At the r2SCAN+rVV10 level, trigonal Ga$_{2}$Pt$_{2}$ScMg (P-3m1) shows a near-Fermi-level density of states (DOS, window half-width ≈ 0.2 eV) of 0.403 states/eV per atom.
At the LDA+SOC level, tetragonal V$_{2}$ZrN (P4/nmm) (same cell size and shape as ZrTa$_{2}$N) shows a near-Fermi-level density of states (DOS, window half-width ≈ 0.2 eV) of 1.019 states/eV per atom.
According to DFT (r2SCAN), orthorhombic GaZnLa$_{2}$ (Pmm2) has a near-Fermi-level density of states (DOS, window half-width ≈ 0.2 eV) of 0.753 states/eV per atom, a mean Fermi speed of 2.854 10⁵ m/s, a polarization-averaged intraband plasma energy of 2.773 eV and an orientation-averaged ρλ product of 20.86 10⁻¹⁶ Ω m².
According to HSE03, tetragonal Sn$_{2}$AgMgSr (I-4m2) (under uniaxial strain of -1.5% in the [001] direction) has a near-Fermi-level density of states (DOS, window half-width ≈ 0.2 eV) of 0.204 states/eV per atom, a strain energy per atom of 1.611 meV/atom and a uniaxial normal stress (compression negative) of -1.266 GPa.
According to hybrid DFT (HSE06), tetragonal ZnCdSrSi$_{2}$ (I-4m2) has a near-Fermi-level density of states (DOS, window half-width ≈ 0.2 eV) of 0.123 states/eV per atom.
At the hybrid DFT (HSE06) level, CdAu2Sn (Fm-3m) shows a near-Fermi-level density of states (DOS, window half-width ≈ 0.2 eV) of 0.379 states/eV per atom, a mean Fermi speed of 12.42 10⁵ m/s, an elastic constant C$_{11}$ of 80.72 GPa, an elastic constant C$_{12}$ of 84.11 GPa and an elastic constant C$_{44}$ of -0.63 GPa.
At the r2SCAN+rVV10 level, cubic AuFe$_{4}$Zr (F-43m) (-1% (001) biaxial strain) shows a near-Fermi-level density of states (DOS, window half-width ≈ 0.2 eV) of 0.434 states/eV per atom, a spin polarisation in the vicinity of the Fermi level of -19.11 % and a maximum local spin moment of 2.636 μB.
According to HISS, tetragonal Pd$_{3}$Zr$_{2}$Mg (P4/mmm) has a near-Fermi-level density of states (DOS, window half-width ≈ 0.2 eV) of 0.529 states/eV per atom.
According to DFT (LDA), Sc4AgZn (P4/mmm) has a near-Fermi-level density of states (DOS, window half-width ≈ 0.2 eV) of 1.691 states/eV per atom.
At the DFT (LDA) level, tetragonal NiSi (P4/nmm) shows a near-Fermi-level density of states (DOS, window half-width ≈ 0.2 eV) of 0.283 states/eV per atom and a mean Fermi speed of 5.853 10⁵ m/s.
According to LAK, tetragonal AgTi$_{2}$ (I4/mmm) (under uniaxial strain of -1.5% in the [001] direction) has a near-Fermi-level density of states (DOS, window half-width ≈ 0.2 eV) of 0.535 states/eV per atom and a mean Fermi speed of 3.959 10⁵ m/s.
According to AM05, orthorhombic Fe$_{3}$Mn$_{2}$ (Fmmm) has a near-Fermi-level density of states (DOS, window half-width ≈ 0.2 eV) of 1.319 states/eV per atom, a spin polarisation in the vicinity of the Fermi level of 46.88 % and a maximum local spin moment of 2.212 μB.